Simulation summary

Task: estimate the HISS result for the (110) Ti5MoZn4 surface [No. 123] (6.7 Å thick film).
Answer: work function Φ 4.46 eV

Q: What does r2SCAN give for the (100) SrAg3Ga surface [No. 107] (9.4 Å thick film)?
A: The work function Φ is 3.59 eV.

Task: estimate the r2SCAN result for the (10-11) Nb2V3Mo2 surface [No. 166] (11.2 Å thick film).
Answer: work function Φ 3.78 eV

Q: What does MS1 give for the (111) Sc2Rh6B surface [No. 225] (18.3 Å thick film)?
A: The work function Φ is 4.51 eV.